First-principles data

Within WC, HfTa₂MoC₄ (hafnium tantalum molybdenum carbide) in R3m (under uniaxial strain of +3% in the [1-100] direction) is found to have a computed electronic band gap of 0.00 eV.
Within GGA-PBEsol, a 2D form of Ge1 Se1 (uniaxial Δa/a0 = +2.4%, with a the shortest lattice vector) is found to have a computed electronic band gap of 0.82 eV.
MgO in Fm-3m was studied in RPBE, where its computed electronic band gap equals 4.14 eV. As measured, it has a band gap of 7.7 eV (rock salt).
Within LDA, LiNbO2 in P63/mmc (-2.4% uniaxial strain along [0001]) is found to have a computed electronic band gap of 1.61 eV.
Within r²SCAN, intermetallic RuRhAl in Pmmm is found to have a computed electronic band gap of 0.00 eV.
ZrW4N5 in I4/m (on the lattice of ZrTi4N5) was studied in r²SCAN, where its computed electronic band gap equals 0.00 eV.
Ti₂PtPdSi₂ (titanium platinum palladium silicide) in Pmn2₁ ((100) biaxial strain, ε = +3%) was studied in GGA-PBE, where its computed electronic band gap equals 0.00 eV.
Within GW (G₀W₀@LDA), beta-GaN (uniaxial strain ∥ [111]: +2.25%, transverse dimensions constant) is found to have a computed electronic band gap of 2.51 eV. Measurements on unstrained GaN (zincblende, F-43m) find a band gap of 3.3 eV (0 K, direct).
C14 TiZn₂ ((0001) biaxial strain, ε = -1.5%) was studied in optB86b-vdW, where its computed electronic band gap equals 0.00 eV.
NaLiBa₂As₂ (sodium lithium barium arsenide) in P-62m ((10-10) biaxial strain, ε = -1.5%) was studied in HSE06@PBE, where its computed electronic band gap equals 1.35 eV.
Pb6 S1 Se3 Te2 in Pm was studied in LDA, where its computed electronic band gap equals 0.17 eV.
Bi1 Sb1 Te3 in R3m was studied in B3PW91, where its computed electronic band gap equals 0.64 eV.
Pd3Bi2CuSn2 in Pmm2 was studied in GGA-PBEsol, where its computed electronic band gap equals 0.00 eV.
Li1 Sb1 Te2 in Pnnm was studied in LDA, where its computed electronic band gap equals 0.00 eV.
intermetallic MnFePdNi in P3m1 was studied in r²SCAN, where its computed electronic band gap equals 0.00 eV.
Within GGA-PBEsol, Bi2FeAlO6 in R-3 (-2% biaxial strain in the (0001) plane) is found to have a computed electronic band gap of 0.68 eV.